amorphous In-Zn mixed oxide with a molar In-to-Zn ratio of 1:3, Zn atom (bonded to 4 O at 1.97 to 2.01 Å), quenched sample no. 2, free of defects; HSE06 on r²SCAN geometries (remark: such values missed their lab check; a learned potential made the glass); quadrupole coupling C_Q of ⁶⁷Zn 12.3 MHz
titanium silicide (TiSi) [No. 62], B at an interstitial site, lowest-energy site, B coordinated by 2 Si and 4 Ti, referenced to α-rhombohedral B; RPBE on rescaled r²SCAN geometries (remark: not checked against measurements); solution energy (without zero-point energy) 1.34 eV
amorphous In-Zn mixed oxide with a molar In-to-Zn ratio of 1:2, O atom (neighbours Zn at 1.94 Å (which has 4 O), Zn at 1.94 Å (4 O), Zn at 1.99 Å (4 O), In at 2.35 Å (6 O); 2.37 Å from the defect) with the most spin in its sphere at interstitial H (charge 0; as H on metal; nearest metals Zn at 1.8 Å, Zn at 2.0 Å, In at 2.2 Å, Zn at 3.1 Å and Zn at 3.1 Å); LAK on r²SCAN geometries (remark: a learned potential made the glass; the structure isn't a minimum in HSE06; this form is never the stable one in HSE06); isotropic ¹⁷O hyperfine coupling -43.0 MHz; principal ¹⁷O hyperfine value (smallest in size) -11.0 MHz; principal ¹⁷O hyperfine value (middle in size) -12.0 MHz; principal ¹⁷O hyperfine value (largest in size) -107 MHz
amorphous Al₂O₃ with 7.2 OH per 100 Å² of surface, reaction O-[C10H23Si]* + MoCl5 → O-MoCl4* + [C10H23Si]Cl at a full inhibitor layer of (dimethylamino)dimethyl(octyl)silane (bound by SiMe2(nOct)(NMe2) + H* → SiC10H23* + C2H7N; 2.7 per nm²), less one molecule per cell,, A = 1.11 nm² per cell; HSE06-D3(BJ)//r²SCAN+rVV10 (remark: not checked against measurements; an unconfirmed saddle; energies may be too low, as the slab itself rearranged; one patch of a glass that a learned potential made; the slab has a lower form); transition-state energy (relative to the separated reactants) 0.04 eV; activation barrier (from the adsorbed state) 1.04 eV
m-ZrO₂, O-site As, charge +2, spin 1/2, on the O site with 3 Zr at a mean 2.09 Å, about C1 symmetry, nucleus: O with 4 Zr at 2.05 to 2.34 Å, 2.57 Å from the atom with the most spin; DD-PBE0 on HSE06 geometries (remark: this charge is never the stable one); isotropic ¹⁷O hyperfine coupling a -13.4 MHz; axial ¹⁷O hyperfine coupling b (A∥ = a + 2b) -3.67 MHz; quadrupole coupling eQVzz/h of ¹⁷O -1.30 MHz; net spin on the atom (in its Voronoi cell) 0.026 electrons
cyclo[C(CHCH₃)CHCHCHCH](ads) + O(ads) → cyclo[C(CHCH₂)CHCHCHCH](ads) + OH(ads) on Rh(111); optB88-vdW//rev-vdW-DF2 (remark: not checked against measurements); reaction energy (each species adsorbed separately) 0.21 eV
W (110), bare, reaction AlEt3 → C6H14Al* + H* (by C-H scission; AlEt3 = triethylaluminium), A = 1.13 nm² per cell; RPBE//r²SCAN+rVV10 (remark: r2SCAN+rVV10 missed its lab check on barriers; a lower path may exist); transition-state energy (relative to the separated reactants) 0.00 eV
acetone adsorbed on bare Si(100), with buckled dimers (p(2×2)), molecular adsorption, coverage 0.85 nm⁻²; r²SCAN+rVV10; shortest bond from adsorbate C to surface Si 1.99 Å; shortest bond from adsorbate O to surface Si 1.69 Å; largest change in C-O bond length on adsorption 0.261 Å
monoclinic Ga₂O₃, B at an interstitial site, in the lowest-lying minimum on its diffusion path; DFT-HSE06 (remark: a rival form or path lies close; not checked against measurements); relaxation volume (charge +3, Fermi level at the valence band top) 9.0 Å³; relaxation volume (charge +3, Fermi level at the conduction band bottom) 31.2 Å³
SiO₂ (amorphous, surface OH: 4.1 nm⁻²), loss peak (mostly the O-H stretch of OH bonded to Si; the higher in wavenumber of 2 such) in the infrared difference spectrum (after less before, reacting groups only, field normal to the surface, 20 cm-1 line width) of the step O-H* + SiPh(OMe)3 → O-SiPh(OMe)2* + MeOH, in-plane cell area of 1.5 nm²; r²SCAN+rVV10 (remark: not checked against measurements; one small patch, and a learned potential made the glass; the product may have lower forms); infrared intensity lost (per cell, as that of one line of the same height) 60 km/mol
beta-Si₃N₄, N-site As, charge +2, on the N site with 3 Si at 1.73 Å, atom: Si with 3 N at 1.69 to 1.70 Å and 1 As at 2.24 Å, 2.2 Å from the defect; DFT-r2SCAN; Bader charge of Si (ground state) 2.96 e; change in the Bader charge of Si (from the perfect crystal) -0.12 e
a free-standing (0001) film of 12 cation layers cut from layered hexagonal (P63/mmc) AlN, indexed on a 3.3 × 3.3 × 4.1 Å cell, bare; r²SCAN+rVV10 (remark: not checked against measurements); surface energy (mean of both faces) 1.18 J/m²; energy relative to the bulk wurtzite (P63mc) phase 326.5 meV per cation; energy of the crystal that it was cut from relative to the bulk wurtzite (P63mc) phase 211.8 meV per cation; magnitude of the difference between its faces' vacuum levels 0.00 eV
wurtzite GaN with 33.3% La on the cation sublattice, (0001) film, +2% biaxial strain, one Ga₃₂La₁₆N₄₈ SQS, single-domain; r²SCAN+rVV10 (remark: functionals disagree widely); clamped-ion piezoelectric constant e33 -0.91 C/m²; internal-strain part of the piezoelectric constant e33 2.36 C/m²
a free-standing (010) film of 6 cation layers cut from polar orthorhombic (Pca21) HfO2, polar axis c, with 2 H2O taken up on each face per 26 Å² cell; r²SCAN+rVV10 (remark: not checked against measurements; sensitive to the arrangement of H); magnitude of the difference between its faces' vacuum levels 0.00 eV; change in ionisation energy from the bare film (from the bulk band edge, mean of both faces) -0.59 eV
a-InGaZnO₄ (cooling rate 3 K/ps), O atom (bonded to 1 In, 1 Ga and 1 Zn at 1.85 to 2.07 Å), quenched sample no. 3, free of defects; DFT-r2SCAN (remark: such values missed their lab check; a learned potential made the glass); quadrupole coupling C_Q of ¹⁷O 5.21 MHz; field-gradient asymmetry η 0.37
AsH₃ on (1×1)-H/Ru(0001), H at fcc sites, molecular adsorption, coverage 0.99 nm⁻²; RPBE; shortest bond from adsorbate As to surface Ru 2.61 Å
reaction Ti(CH3)(Cp)* → Ti(Cp)* + CH3* on Si-terminated C49-TiSi2(021) (axes a < c < b); rev-vdW-DF2 (remark: this method missed its lab check); activation barrier from the adsorbed reactant 0.31 eV
tantalum silicide (TaSi₂) [No. 180], Si-site B; DFT-r2SCAN; relaxation volume (243-site supercell) -5.7 Å³; distance from the defect atom to the nearest Si atom 2.43 Å; Bader charge of the B defect atom -0.77 e
electron-attachment-induced fragmentation of vapor-phase GaH₂F into GaH₂⁻ and neutral F; PBE0-D3(BJ)//ωB97X-D3(BJ) (remark: not checked against measurements); thermochemical threshold energy at 0 K 4.39 eV
Al3Y [P63/mmc], Al-Y divacancy; RPBE (remark: the same calculation in r2SCAN missed its lab check on diffusion in compounds; a lower path may exist); migration barrier (in the basal plane) 2.19 eV; activation energy of diffusion, formation plus migration (in the basal plane, stoichiometric crystal at 300 °C) 5.16 eV; migration barrier counted from the lowest metastable state on its path (in the basal plane) 2.10 eV; migration barrier (along c) 1.55 eV; activation energy of diffusion, formation plus migration (along c, stoichiometric crystal at 300 °C) 4.53 eV; migration barrier counted from the lowest metastable state on its path (along c) 1.47 eV
Ir(111)-(2×2) with 0.25 ML of O in fcc sites, C atom (in C2H5Ga; bonded to 2 H, C and Ga) of reacted GaEt3 (split into C2H5Ga (on Ir and O), C2H5 (on O) and C2H5 (on Ir)), areal coverage of 0.98 per square nanometer; RPBE ΔSCF on r²SCAN+rVV10 geometries (remark: its lab check passed, but had no case like this; other products may be lower); core-level C 1s binding energy (from the Fermi level, calibrated to one measured line) 283.59 eV
the intrinsic stacking fault on (111) in a random fcc Cu0.25Pd0.75 alloy, without segregation; DFT-r2SCAN (remark: this method missed its lab check); fault energy 121 mJ/m²
WSi2 [I4/mmm], C11b structure, in compression along [100], other stresses relaxed; DFT-r2SCAN; volume change (at 0.8% compressive strain) -0.5 %; volume change (at 2% compressive strain) -1.3 %; volume change (at 4% compressive strain) -2.5 %; volume change (at 6% compressive strain) -3.6 %; volume change (at 8% compressive strain) -4.6 %; volume change (at 10% compressive strain) -5.5 %
gaseous AlMe2(OH), name: hydroxodimethylaluminium; r²SCAN-D4//ωB97X-D3(BJ) (remark: not checked against measurements); vertical ionization energy 9.51 eV; adiabatic ionization energy 8.92 eV